DFT results

mercurous tungstate (space group C2/c) by DD-r2SCANH with spin-orbit coupling => excess of the least direct gap over the band gap by DD-r2SCANH 0.15 eV